CdTe (cadmium telluride) by r²SCAN with spin-orbit coupling -> valley splitting of the valence edge in r2SCAN 0.000 meV
Hg2CdS3 in Cc by r²SCAN with spin-orbit coupling -> valley splitting of the valence edge in r2SCAN 0.000 meV